When an interstitial Pd atom (Pdᵢ) in GeAsSe (Pnna) is calculated with HSE06, the d_min(Pd–As), q = +2 is 2.39 angstrom, the d_min(Pd–As), q = +1 is 2.40 angstrom and the d_min(Pd–As), q = 0 is 2.40 angstrom.